Formula, Space group, Theory, Result, measured
Cu5(NH3)4(CN)6, P2_1/c, r2SCAN+rVV10, "computed smallest direct band-gap energy E_g,dir 1.21 eV", -
Ag2BiSbTe4, P2/m, HSE06 hybrid DFT, computed band gap with SOC 0.00 eV, -
In9Mg3Sr, C2/m, r2SCAN meta-GGA, λ_dip (reflectance) 650 nm; R_min at the reflectivity dip 78 %, -
F6Rb2U, Immm, r2SCAN+U shifted to the HSE06 gap, refractive index n (λ → ∞) 1.49; optical permittivity ε_opt 2.21; n at 589 nm 1.50; Δn (long-wavelength limit) 0.018; double refraction for 589 nm light 0.018; Abbe number V_d 76, F6Rb2U (phase not stated): refractive index = 1.473 (least principal value)
K2PtNp3O12, R-3m, r2SCAN meta-GGA, formation energy -2.5 eV/atom, -
AgLiSc2Se4, P2/m, r2SCAN meta-GGA, effective hole mass along a direction 13° from the a axis 0.23 m₀; effective mass of holes in the b direction 0.54 m₀; effective mass of holes at 13° to the ab-plane normal 1.1 m₀, -
Sc4TcTl3, P4/mmm, r2SCAN meta-GGA, ε_2^inter(0.5 eV) 40; ε_2^inter(0.75 eV) 25; ε_2^inter(1 eV) 23; ε_2^inter(1.25 eV) 25; ε_2^inter(1.5 eV) 23; ε_2^inter(2 eV) 22, -
Na2PmDyTe4, P2/m, r2SCAN+rVV10, V/N 32 Å^3/atom, -
HO3SeTl, P-1, HSE06 hybrid DFT, "computed smallest direct band-gap energy E_g,dir 4.53 eV; computed band gap with SOC 4.02 eV; computed minimum direct band gap with spin-orbit coupling 4.36 eV", -
Au2CuInO6, C2/c, r2SCAN+rVV10, B/G 3.00; longitudinal wave velocity 3.82 km s⁻¹; transverse elastic wave velocity v_t 1.83 km s⁻¹; mean acoustic wave velocity 2.06 km s⁻¹; Debye temperature T_D 263 K; minimum lattice thermal conductivity 0.77 W/(m·K), -
AlIrO6Sr, P312, r2SCAN meta-GGA, d ln μ/d ln V of the magnetic moment μ 0.03; bulk modulus under hydrostatic loading 99.2 GPa, -
AlCaPt2Sn, P4/nmm, r2SCAN meta-GGA, volume-normalized absorption cross section of a small nanosphere in water (400–700 nm) 31 μm²/μm³; volume-normalized absorption cross section of a small nanosphere in water (700–1350 nm) 4.7 μm²/μm³, -